Relaxed structures from a DFT study of these cases:
- B on C's site with added H near the interface of SiO2 on the polar faces of 4H-SiC
- B on C's site near the interface of SiO2 on the polar faces of 4H-SiC

They can include metastable forms and reference structures, such as a clean host or a free molecule. Learned potentials proposed many of the starting structures, and made any amorphous part.

A periodic cell (BC90H9O63Si120, charge -2), relaxed in r2SCAN:
283
Lattice="11.0972 0 0 -0.4268 11.089 0 -0.8096 0.6209 25.9901" pbc="T T T"
C 4.061 4.636 0.489
C 4.932 1.638 0.626
C 3.169 7.624 0.613
C 7.96 1.038 0.725
C 1.885 2.381 0.747
C 0.97 5.299 0.717
C 6.159 6.861 0.682
C 8.276 9.024 0.69
C 2.315 10.56 0.739
C 10.848 0.108 0.75
C 10.015 3.05 0.773
C 7.037 3.888 0.753
C 9.178 6.063 0.8
C 0.178 8.286 0.782
C 5.303 9.815 0.763
Si 3.624 2.9 1.231
Si 2.752 5.853 1.17
Si 6.597 2.176 1.337
Si 5.743 5.125 1.284
Si 4.878 8.085 1.326
Si 1.89 8.817 1.334
Si 7.031 10.316 1.271
Si 4.034 11.045 1.349
Si 1.458 0.659 1.375
Si 0.607 3.578 1.385
Si 8.736 4.315 1.386
Si -0.232 6.583 1.423
Si 7.851 7.319 1.351
Si 9.983 9.496 1.378
Si 9.631 1.362 1.492
C 3.619 2.905 3.145
C 2.748 5.844 3.109
C 1.464 0.665 3.244
C 6.596 2.153 3.214
C 5.733 5.105 3.169
C 7.87 7.317 3.226
C 4.878 8.068 3.194
C 1.899 8.804 3.207
C 7.035 10.306 3.177
C 4.035 11.044 3.21
C 9.601 1.385 3.321
C 0.619 3.608 3.254
C 8.735 4.352 3.252
C -0.233 6.568 3.264
C 10 9.518 3.251
Si 6.175 0.429 3.849
Si 3.18 1.184 3.847
Si 5.309 3.384 3.838
Si 2.342 4.132 3.835
Si 4.455 6.334 3.813
Si 1.484 7.071 3.84
Si 3.605 9.31 3.844
Si 0.212 1.893 3.923
Si 8.296 2.63 3.889
Si 10.444 4.843 3.89
Si 7.436 5.591 3.853
Si 9.577 7.802 3.889
Si 6.582 8.567 3.851
Si 0.624 10.022 3.892
Si 8.725 10.746 3.901
C 6.187 0.422 5.72
C 3.173 1.193 5.726
C 5.316 3.372 5.735
C 2.347 4.151 5.736
C 7.447 5.591 5.742
C 4.486 6.309 5.684
C 1.445 7.063 5.704
C 6.568 8.558 5.74
C 3.612 9.333 5.691
C 0.2 1.898 5.792
C 8.297 2.631 5.765
C 10.439 4.845 5.764
C 9.574 7.806 5.767
C 0.635 10.018 5.777
C 8.725 10.75 5.777
Si 1.488 0.66 6.405
Si 9.578 1.392 6.387
Si 6.584 2.128 6.379
Si 3.603 2.903 6.385
Si 0.652 3.636 6.38
Si 8.729 4.358 6.374
Si 5.731 5.102 6.355
Si 2.78 5.929 6.41
Si -0.224 6.577 6.366
Si 7.848 7.334 6.364
Si 4.8 8.046 6.404
Si 1.967 8.747 6.419
Si 10.025 9.53 6.399
Si 7.003 10.268 6.397
Si 4.036 11.033 6.364
H 3.189 7.565 7.013
C 5.73 5.105 8.247
C 7.872 7.326 8.245
C 1.446 0.684 8.298
C 9.566 1.395 8.262
C 6.598 2.147 8.263
C 3.607 2.912 8.289
C 0.637 3.629 8.263
C 8.735 4.362 8.254
C 2.746 5.813 8.319
C -0.216 6.577 8.25
C 4.941 8.046 8.306
C 1.856 8.808 8.316
C 10.01 9.533 8.288
C 7.044 10.274 8.292
B 4.034 11.018 8.289
Si 10.037 3.106 8.85
Si 6.998 3.86 8.839
Si 9.168 6.114 8.829
Si 3.19 7.577 8.845
Si 7.864 0.916 8.911
Si 4.883 1.669 8.944
Si 1.911 2.401 8.92
Si 4.026 4.611 8.922
Si 1.052 5.342 8.917
Si 6.175 6.822 8.898
Si 0.19 8.299 8.91
Si 8.303 9.046 8.902
Si 5.329 9.771 8.937
Si 2.304 10.525 8.931
Si -0.673 11.271 8.906
C 10.049 3.095 10.721
C 6.988 3.85 10.7
C 9.161 6.118 10.687
C 7.873 0.922 10.838
C 1.907 2.41 10.843
C 4.04 4.613 10.842
C 1.046 5.343 10.837
C 6.171 6.821 10.806
C 3.192 7.574 10.822
C 0.185 8.291 10.811
C 8.297 9.044 10.811
C 2.306 10.525 10.843
C -0.674 11.275 10.812
C 4.882 1.671 10.903
C 5.323 9.775 10.866
Si 8.731 4.355 11.113
Si 1.469 0.674 11.424
Si 5.771 5.091 11.401
Si -0.26 6.562 11.408
Si 7.881 7.299 11.398
Si 1.898 8.797 11.424
Si 10.012 9.542 11.406
Si 9.582 1.424 11.454
Si 6.601 2.166 11.46
Si 3.603 2.906 11.508
Si 0.605 3.622 11.46
Si 2.767 5.858 11.45
Si 4.896 8.058 11.464
Si 7.018 10.275 11.454
Si 4.019 11 11.467
C 8.738 4.34 12.843
C 1.47 0.682 13.293
C 5.814 5.079 13.295
C -0.287 6.534 13.321
C 7.901 7.273 13.307
C 1.874 8.793 13.316
C 10.014 9.561 13.288
C 9.582 1.455 13.45
C 6.622 2.177 13.408
C 0.563 3.627 13.43
C 2.78 5.859 13.376
C 4.917 8.051 13.432
C 7.025 10.281 13.354
C 4.017 10.982 13.417
C 3.579 2.923 13.487
Si 7.635 5.44 13.815
Si 8.354 2.879 13.897
Si 10.195 4.795 13.867
Si 4.548 6.299 13.936
Si 1.421 7.072 13.912
Si 9.596 7.816 13.865
Si 0.618 10.044 13.901
Si 8.729 10.782 13.947
Si 6.165 0.426 13.971
Si 3.163 1.147 13.974
Si 0.221 1.877 14.008
Si 5.345 3.409 13.977
Si 6.658 8.528 13.979
Si 3.555 9.218 14.038
Si 2.247 4.196 14.051
C 8.72 4.408 15.168
H 1.259 7.137 15.361
O 9.539 7.951 15.505
O 6.053 0.427 15.599
O 2.957 1.032 15.616
O 5.504 3.615 15.622
O 4.774 6.158 15.579
O 6.986 8.568 15.624
O 0.668 10.212 15.558
O 8.736 10.529 15.589
O 0.421 1.663 15.683
O 1.997 4.478 15.681
O 3.326 8.95 15.672
Si 8.486 9.015 16.142
Si 1.53 0.548 16.23
H 8.701 4.451 16.254
Si 5.178 4.908 16.533
Si 6.212 0.752 17.149
H 10.393 1.732 17.084
Si 2.4 5.132 17.108
O 2.441 6.748 17.131
Si 3.077 8.245 17.117
O 7.435 1.792 17.327
O 3.879 4.569 17.443
O 6.27 5.278 17.67
O 8.75 8.969 17.717
O 4.877 1.462 17.757
O 4.539 8.177 17.801
O 1.224 11.507 17.839
O 6.07 10.418 17.893
O 10.009 1.537 17.953
O 2.094 9.103 18.087
O 1.494 4.58 18.338
Si 8.6 2.156 18.384
O 8.717 3.777 18.53
Si 5.57 9.07 18.646
O 8.942 6.487 18.709
Si 8.384 7.996 18.945
Si 1.477 10.328 18.945
O 6.773 8.072 19.063
Si 4.55 2.217 19.155
O 2.987 2.599 19.298
Si 5.875 5.04 19.261
O 5.481 3.485 19.438
Si 8.694 5.082 19.491
Si 1.877 3.706 19.66
H 4.829 5.937 19.74
O 0.06 10.017 19.653
O 8.156 1.453 19.776
O 4.839 9.548 19.994
O 7.221 5.234 20.146
O 0.521 3 20.202
O 2.496 10.673 20.182
O 4.965 1.16 20.298
O 9.042 8.591 20.284
O 9.796 4.876 20.649
Si 4.051 10.764 20.683
Si 10.088 9.695 20.821
O 2.429 4.656 20.882
Si 8.662 1.17 21.278
Si -0.522 3.609 21.299
O 9.252 10.993 21.307
O 9.514 2.482 21.723
O 1.04 6.702 21.744
O -0.233 9.03 22.076
O 7.342 0.934 22.202
Si 1.648 5.257 22.179
O 4.516 10.67 22.231
O 0.408 4.224 22.497
Si 0.189 7.638 22.76
Si 5.619 11.531 23.073
O 9.957 6.796 23.193
O 2.53 5.528 23.503
O 5.218 1.588 23.816
O 1.144 7.915 24.038
O 8.84 4.452 24.081
O 4.086 3.705 24.195
O 2.623 1.576 24.342
O 9.769 2.031 24.305
O 5.077 5.993 24.289
O 3.933 8.182 24.253
O 6.669 8.256 24.257
O 2.377 10.112 24.313
O 8.704 10.38 24.316
O 6.162 10.66 24.302
O -0.004 11.239 24.315
Si 9.582 5.874 24.468
Si 3.677 5.181 24.608
Si 4.067 2.213 24.744
Si 5.319 7.515 24.814
Si 2.442 8.561 24.766
Si 7.315 9.672 24.836
Si 1.496 11.318 24.896
Si 9.632 11.625 24.886
Si 8.803 3.12 25.044
O 7.452 2.136 25.31
O -0.099 5.673 25.271
O 8.524 6.75 25.334
H 0.99 3.015 25.643
H 6.267 4.496 25.649
H -0.66 8.865 25.677
H 4.465 10.446 25.662

A periodic cell (BC90H9O63Si120), relaxed in r2SCAN:
283
Lattice="11.0972 0 0 -0.4268 11.089 0 -0.8096 0.6209 25.9901" pbc="T T T"
C 4.054 4.638 0.492
C 4.922 1.636 0.631
C 3.163 7.626 0.615
C 10.838 0.11 0.747
C 7.951 1.041 0.722
C 1.876 2.383 0.743
C 0.963 5.302 0.718
C 6.151 6.863 0.687
C 8.268 9.025 0.689
C 2.307 10.56 0.74
C 10.004 3.051 0.774
C 7.025 3.893 0.763
C 9.175 6.066 0.805
C 0.172 8.288 0.788
C 5.294 9.816 0.769
Si 3.617 2.902 1.215
Si 2.746 5.854 1.159
Si 6.587 2.178 1.329
Si 5.73 5.131 1.283
Si 7.846 7.321 1.343
Si 4.87 8.084 1.318
Si 1.884 8.818 1.324
Si 7.026 10.32 1.254
Si 4.023 11.044 1.344
Si 1.446 0.661 1.358
Si 0.597 3.579 1.372
Si 8.729 4.318 1.38
Si -0.234 6.585 1.425
Si 9.973 9.498 1.365
Si 9.623 1.364 1.482
C 3.611 2.907 3.141
C 2.743 5.845 3.116
C 1.452 0.668 3.237
C 6.587 2.157 3.215
C 5.721 5.113 3.187
C 7.867 7.319 3.227
C 4.872 8.07 3.202
C 1.891 8.804 3.212
C 9.991 9.52 3.249
C 7.028 10.31 3.174
C 4.023 11.039 3.225
C 9.591 1.387 3.318
C 0.61 3.609 3.252
C 8.727 4.357 3.253
C -0.231 6.571 3.279
Si 6.171 0.434 3.831
Si 3.163 1.192 3.817
Si 5.301 3.388 3.83
Si 2.332 4.129 3.812
Si 7.431 5.594 3.849
Si 4.441 6.342 3.817
Si 1.487 7.071 3.841
Si 6.583 8.572 3.828
Si 3.593 9.298 3.837
Si 0.199 1.896 3.91
Si 8.29 2.634 3.88
Si 10.437 4.843 3.884
Si 9.573 7.804 3.882
Si 0.61 10.026 3.867
Si 8.717 10.75 3.889
C 6.164 0.425 5.716
C 3.141 1.208 5.712
C 5.305 3.382 5.735
C 2.335 4.132 5.727
C 7.436 5.595 5.743
C 4.448 6.347 5.727
C 1.483 7.071 5.737
C 6.583 8.566 5.734
C 3.59 9.299 5.728
C 0.187 1.898 5.787
C 8.29 2.632 5.761
C 10.436 4.847 5.763
C 9.578 7.806 5.767
C 0.614 10.03 5.765
C 8.716 10.754 5.775
Si 3.98 11.061 6.248
Si 1.462 0.67 6.4
Si 9.569 1.396 6.386
Si 6.58 2.14 6.373
Si 3.604 2.906 6.385
Si 0.634 3.628 6.38
Si 8.723 4.36 6.372
Si 5.725 5.111 6.362
Si 2.755 5.848 6.381
Si -0.224 6.574 6.371
Si 7.859 7.325 6.366
Si 4.878 8.072 6.374
Si 1.895 8.792 6.383
Si 10.005 9.529 6.399
Si 7.01 10.276 6.394
H 4.868 10.525 7.611
C 5.729 5.102 8.247
C -0.22 6.569 8.248
C 7.863 7.326 8.245
C 1.467 0.665 8.291
C 9.573 1.388 8.261
C 6.611 2.146 8.258
C 3.61 2.907 8.287
C 0.645 3.621 8.26
C 8.737 4.359 8.251
C 2.756 5.843 8.282
C 4.893 8.041 8.283
C 1.882 8.756 8.274
C 10.019 9.528 8.284
C 7.034 10.263 8.306
B 4.038 11.029 8.289
Si 7.007 3.862 8.844
Si 9.163 6.107 8.835
Si 7.875 0.914 8.927
Si 1.916 2.394 8.929
Si 10.04 3.103 8.856
Si 4.029 4.615 8.923
Si 1.051 5.34 8.915
Si 6.168 6.812 8.899
Si 3.185 7.558 8.927
Si 0.19 8.28 8.907
Si 8.314 9.037 8.914
Si 2.289 10.47 8.913
Si -0.668 11.264 8.913
Si 4.916 1.707 8.957
Si 5.371 9.706 9.033
C 10.052 3.091 10.72
C 6.989 3.846 10.699
C 9.163 6.115 10.687
C 7.877 0.918 10.842
C 1.911 2.405 10.839
C 4.038 4.61 10.835
C 1.052 5.339 10.829
C 6.169 6.823 10.802
C 3.195 7.565 10.837
C 0.194 8.289 10.801
C 8.301 9.04 10.813
C 2.319 10.515 10.815
C -0.669 11.27 10.809
C 4.886 1.664 10.895
C 5.325 9.766 10.896
Si 8.735 4.351 11.12
Si 1.473 0.67 11.422
Si 5.773 5.086 11.408
Si -0.256 6.556 11.413
Si 7.885 7.294 11.408
Si 1.896 8.795 11.437
Si 10.018 9.538 11.413
Si 9.589 1.422 11.467
Si 6.609 2.165 11.474
Si 3.602 2.903 11.518
Si 0.606 3.617 11.467
Si 2.764 5.84 11.47
Si 4.902 8.041 11.503
Si 7.037 10.276 11.478
Si 4.018 11.002 11.488
C 8.74 4.334 12.845
C 1.478 0.675 13.282
C 5.816 5.075 13.291
C -0.284 6.53 13.317
C 7.903 7.267 13.307
C 1.878 8.791 13.313
C 10.019 9.555 13.285
C 9.587 1.45 13.449
C 6.624 2.173 13.409
C 0.567 3.623 13.424
C 2.783 5.855 13.378
C 4.92 8.045 13.439
C 7.028 10.277 13.361
C 4.019 10.978 13.415
C 3.582 2.92 13.482
Si 7.638 5.433 13.822
Si 8.359 2.876 13.906
Si 10.198 4.789 13.871
Si 1.421 7.068 13.918
Si 9.599 7.812 13.871
Si 0.62 10.043 13.906
Si 6.168 0.424 13.985
Si 3.164 1.145 13.98
Si 0.228 1.871 14.01
Si 5.348 3.407 13.985
Si 4.553 6.29 13.95
Si 6.665 8.522 13.993
Si 8.736 10.776 13.958
Si 2.247 4.191 14.062
Si 3.555 9.213 14.054
C 8.724 4.404 15.171
H 1.259 7.141 15.365
O 9.543 7.946 15.504
O 6.046 0.424 15.601
O 2.96 1.026 15.613
O 5.509 3.615 15.62
O 4.785 6.152 15.581
O 6.994 8.562 15.626
O 0.673 10.212 15.554
O 8.744 10.52 15.591
O 0.432 1.66 15.674
O 1.99 4.477 15.679
O 3.322 8.941 15.672
Si 1.534 0.545 16.241
Si 8.493 9.009 16.157
H 8.705 4.447 16.257
Si 5.181 4.902 16.547
H 10.397 1.748 17.105
Si 2.394 5.125 17.118
O 2.44 6.742 17.118
Si 3.076 8.239 17.13
Si 6.215 0.745 17.161
O 7.442 1.783 17.318
O 3.873 4.557 17.434
O 6.27 5.273 17.677
O 8.759 8.962 17.726
O 4.88 1.454 17.764
O 4.54 8.172 17.799
O 1.226 11.504 17.843
O 6.076 10.404 17.885
O 10.008 1.526 17.964
O 2.087 9.1 18.083
O 1.49 4.571 18.341
Si 8.598 2.152 18.388
O 8.717 3.773 18.523
Si 5.574 9.062 18.65
O 8.945 6.48 18.707
Si 8.388 7.985 18.955
Si 1.473 10.322 18.953
O 6.776 8.063 19.06
Si 4.551 2.21 19.164
O 2.987 2.594 19.297
Si 5.879 5.034 19.274
O 5.484 3.478 19.437
Si 8.699 5.075 19.49
Si 1.875 3.695 19.665
H 4.83 5.931 19.747
O 0.053 10.015 19.651
O 8.144 1.451 19.778
O 4.841 9.545 19.993
O 0.521 2.987 20.209
O 7.228 5.227 20.151
O 2.495 10.663 20.186
O 4.962 1.155 20.308
O 9.043 8.582 20.293
O 9.802 4.869 20.645
Si 4.049 10.756 20.684
Si 10.084 9.696 20.822
O 2.425 4.651 20.884
Si 8.656 1.168 21.278
Si -0.524 3.6 21.3
O 9.244 10.99 21.31
O 9.507 2.478 21.729
O 1.04 6.703 21.748
O -0.232 9.037 22.081
O 7.34 0.929 22.211
Si 1.64 5.253 22.176
O 4.512 10.657 22.235
O 0.401 4.222 22.502
Si 0.186 7.643 22.754
Si 5.614 11.522 23.069
O 9.955 6.803 23.196
O 2.522 5.524 23.506
O 5.212 1.575 23.824
O 1.134 7.915 24.045
O 8.824 4.464 24.09
O 4.094 3.704 24.21
O 9.76 2.036 24.309
O 5.076 5.991 24.299
O 3.929 8.182 24.259
O 6.67 8.249 24.264
O 2.378 10.115 24.32
O 8.7 10.377 24.319
O 6.153 10.658 24.311
O -0.011 11.239 24.318
O 2.612 1.584 24.351
Si 9.581 5.882 24.463
Si 3.672 5.182 24.598
Si 4.063 2.208 24.738
Si 5.316 7.514 24.809
Si 2.435 8.561 24.756
Si 7.31 9.67 24.827
Si 1.49 11.319 24.888
Si 9.623 11.627 24.874
Si 8.791 3.125 25.035
O 7.439 2.143 25.313
O -0.103 5.667 25.277
O 8.537 6.766 25.346
H 0.982 3.018 25.637
H 6.25 4.508 25.658
H -0.663 8.86 25.683
H 4.452 10.447 25.667

A periodic cell (BC90H9O63Si120, charge +1, net moment 1 μB), relaxed in r2SCAN:
283
Lattice="11.0972 0 0 -0.4268 11.089 0 -0.8096 0.6209 25.9901" pbc="T T T"
C 4.06 4.64 0.488
C 4.929 1.638 0.63
C 3.17 7.629 0.619
C 10.847 0.111 0.745
C 7.96 1.042 0.715
C 1.883 2.384 0.74
C 0.97 5.303 0.712
C 6.155 6.868 0.691
C 8.278 9.026 0.686
C 2.316 10.562 0.744
C 10.011 3.052 0.77
C 7.034 3.896 0.754
C 9.183 6.069 0.799
C 0.186 8.291 0.797
C 5.302 9.817 0.772
Si 2.752 5.855 1.149
Si 3.624 2.906 1.205
Si 7.036 10.321 1.243
Si 6.596 2.182 1.316
Si 5.737 5.133 1.273
Si 7.854 7.323 1.335
Si 4.874 8.088 1.319
Si 1.898 8.822 1.329
Si 4.032 11.047 1.337
Si 1.453 0.662 1.352
Si 0.603 3.58 1.363
Si 8.738 4.32 1.369
Si -0.227 6.586 1.418
Si 9.982 9.501 1.359
Si 9.632 1.365 1.474
C 3.619 2.91 3.136
C 2.749 5.845 3.113
C 1.462 0.669 3.237
C 6.598 2.162 3.206
C 0.617 3.609 3.248
C 8.735 4.359 3.247
C 5.729 5.115 3.18
C 7.874 7.32 3.223
C 4.873 8.079 3.221
C 1.909 8.809 3.234
C 9.999 9.521 3.247
C 7.038 10.31 3.17
C 4.036 11.046 3.231
C 9.6 1.388 3.315
C -0.224 6.572 3.275
Si 6.189 0.443 3.812
Si 3.172 1.199 3.806
Si 5.31 3.389 3.819
Si 2.336 4.128 3.802
Si 7.438 5.595 3.84
Si 4.446 6.334 3.807
Si 1.492 7.065 3.834
Si 6.595 8.573 3.821
Si 3.607 9.325 3.834
Si 0.207 1.896 3.903
Si 8.302 2.637 3.869
Si 10.444 4.842 3.876
Si 9.581 7.803 3.875
Si 0.613 10.03 3.863
Si 8.727 10.751 3.882
C 6.212 0.437 5.698
C 3.155 1.211 5.701
C 5.316 3.373 5.731
C 2.336 4.127 5.721
C 7.443 5.592 5.738
C 4.453 6.309 5.716
C 1.473 7.042 5.733
C 6.59 8.56 5.728
C 0.2 1.889 5.783
C 8.308 2.635 5.755
C 10.44 4.838 5.759
C 9.584 7.802 5.763
C 3.582 9.21 5.764
C 0.616 10.025 5.764
C 8.72 10.751 5.77
Si 4.519 0.163 6.335
Si 1.476 0.663 6.4
Si 9.579 1.392 6.381
Si 6.61 2.159 6.374
Si 3.608 2.919 6.381
Si 0.636 3.621 6.377
Si 8.731 4.36 6.369
Si 5.738 5.095 6.358
Si 2.756 5.833 6.381
Si -0.232 6.558 6.37
Si 7.869 7.32 6.361
Si 4.921 7.991 6.365
Si 1.829 8.742 6.385
Si 10 9.527 6.395
Si 7.015 10.272 6.392
H 3.676 9.694 6.791
C 8.738 4.362 8.248
C 5.729 5.107 8.245
C -0.223 6.569 8.247
C 7.859 7.33 8.24
C 1.466 0.673 8.287
C 9.576 1.392 8.256
C 6.61 2.155 8.257
C 3.609 2.906 8.281
C 0.645 3.622 8.258
C 2.753 5.838 8.279
C 4.884 8.041 8.262
C 1.873 8.762 8.275
C 10.008 9.531 8.282
C 7.02 10.283 8.285
B 4.022 11.044 8.252
Si 9.162 6.107 8.839
Si 7.877 0.923 8.929
Si 1.917 2.396 8.934
Si 10.042 3.105 8.859
Si 7.012 3.868 8.85
Si 4.035 4.615 8.93
Si 1.049 5.338 8.92
Si 6.172 6.816 8.905
Si 3.179 7.552 8.929
Si 0.179 8.277 8.916
Si 8.301 9.037 8.917
Si 2.286 10.481 8.943
Si -0.674 11.261 8.919
Si 4.917 1.697 8.973
Si 5.342 9.741 8.967
C 10.05 3.094 10.72
C 6.987 3.851 10.7
C 9.158 6.119 10.687
C 7.876 0.924 10.837
C 1.91 2.406 10.839
C 4.036 4.612 10.834
C 1.048 5.341 10.829
C 6.164 6.828 10.797
C 3.188 7.566 10.832
C 0.187 8.289 10.802
C 8.293 9.044 10.807
C 2.311 10.51 10.826
C -0.672 11.273 10.807
C 4.888 1.667 10.899
C 5.316 9.77 10.851
Si 8.732 4.355 11.125
Si 1.467 0.676 11.431
Si 5.769 5.09 11.412
Si -0.262 6.557 11.42
Si 7.879 7.298 11.412
Si 1.888 8.793 11.448
Si 10.011 9.543 11.418
Si 9.585 1.428 11.473
Si 6.608 2.171 11.482
Si 3.599 2.906 11.526
Si 0.603 3.62 11.474
Si 2.759 5.842 11.476
Si 4.895 8.052 11.494
Si 7.023 10.283 11.468
Si 4.016 11.004 11.491
C 8.739 4.337 12.848
C 1.475 0.676 13.283
C 5.814 5.079 13.289
C -0.288 6.532 13.318
C 7.898 7.27 13.304
C 1.873 8.791 13.317
C 10.014 9.558 13.283
C 7.02 10.28 13.349
C 9.585 1.452 13.448
C 6.623 2.177 13.409
C 0.564 3.625 13.424
C 2.78 5.857 13.378
C 4.916 8.051 13.427
C 4.017 10.978 13.411
C 3.581 2.922 13.482
Si 7.635 5.437 13.824
Si 8.356 2.88 13.912
Si 10.194 4.792 13.877
Si 1.417 7.069 13.925
Si 9.594 7.815 13.874
Si 0.615 10.045 13.911
Si 6.165 0.427 13.988
Si 3.162 1.146 13.983
Si 0.226 1.874 14.016
Si 5.347 3.412 13.99
Si 4.551 6.295 13.95
Si 6.66 8.526 13.99
Si 8.729 10.779 13.956
Si 2.244 4.195 14.068
Si 3.552 9.214 14.057
C 8.72 4.408 15.174
H 1.252 7.139 15.371
O 9.536 7.951 15.502
O 6.043 0.427 15.6
O 2.959 1.024 15.612
O 5.511 3.625 15.618
O 4.789 6.16 15.576
O 6.987 8.566 15.619
O 0.666 10.216 15.554
O 8.734 10.523 15.585
O 0.434 1.665 15.673
O 1.985 4.482 15.679
O 3.322 8.94 15.67
Si 1.532 0.548 16.248
Si 8.485 9.013 16.16
H 8.7 4.45 16.26
Si 5.182 4.912 16.551
H 10.405 1.767 17.12
Si 2.391 5.13 17.122
O 2.438 6.746 17.113
Si 3.078 8.242 17.135
Si 6.219 0.744 17.164
O 7.447 1.782 17.313
O 3.872 4.562 17.428
O 6.271 5.283 17.676
O 8.755 8.966 17.725
O 4.884 1.451 17.765
O 4.544 8.173 17.796
O 1.227 11.509 17.845
O 6.082 10.4 17.878
O 10.01 1.528 17.969
O 2.09 9.108 18.081
O 1.489 4.572 18.342
Si 8.598 2.156 18.389
O 8.717 3.778 18.515
O 8.949 6.484 18.702
Si 5.578 9.062 18.65
Si 8.39 7.987 18.958
Si 1.475 10.326 18.957
O 6.778 8.062 19.061
Si 4.556 2.213 19.165
O 2.993 2.598 19.293
Si 5.885 5.038 19.276
O 5.491 3.481 19.428
Si 8.704 5.078 19.486
O 0.055 10.018 19.65
Si 1.879 3.695 19.666
H 4.833 5.932 19.749
O 8.141 1.457 19.778
O 4.843 9.55 19.989
O 0.528 2.985 20.212
O 7.234 5.231 20.15
O 2.497 10.667 20.188
O 4.966 1.16 20.313
O 9.046 8.585 20.294
O 9.81 4.871 20.639
Si 4.052 10.76 20.684
Si 10.086 9.7 20.821
O 2.43 4.653 20.883
Si 8.66 1.173 21.276
Si -0.52 3.603 21.298
O 9.247 10.995 21.31
O 9.509 2.484 21.73
O 1.051 6.712 21.748
O -0.228 9.046 22.082
O 7.347 0.93 22.215
Si 1.643 5.258 22.171
O 4.516 10.656 22.235
O 0.402 4.23 22.501
Si 0.193 7.65 22.749
Si 5.62 11.521 23.065
O 9.963 6.808 23.192
O 2.527 5.526 23.505
O 5.219 1.571 23.829
O 1.135 7.922 24.049
O 8.827 4.469 24.09
O 4.106 3.706 24.212
O 9.772 2.039 24.308
O 5.085 5.993 24.305
O 3.934 8.183 24.262
O 6.679 8.246 24.268
O 2.392 10.12 24.326
O 8.709 10.376 24.319
O 6.157 10.656 24.313
O -0.002 11.235 24.322
O 2.614 1.59 24.355
Si 9.59 5.884 24.455
Si 3.678 5.184 24.589
Si 4.07 2.209 24.732
Si 5.321 7.517 24.806
Si 2.439 8.564 24.753
Si 7.317 9.671 24.82
Si 1.498 11.321 24.885
Si 9.63 11.628 24.867
Si 8.799 3.127 25.027
O 7.448 2.142 25.31
O -0.096 5.663 25.275
O 8.554 6.775 25.343
H 0.989 3.018 25.634
H 6.258 4.513 25.649
H -0.635 8.867 25.691
H 4.457 10.443 25.669
